r2SCAN+rVV10 predicts that one H2O molecule on free-standing monolayer h-BN with a triangular nine-atom hole (six B and three N) whose 9 rim atoms each carry one H (remark: r2SCAN+rVV10 missed its lab check on the few such cases measured; the top lies outside the opening, and another way may avoid it) has a barrier to pass through the sheet from its deepest physisorption well of 0.211 eV and a barrier from its well within the opening to the highest point of its way through of 0.211 eV.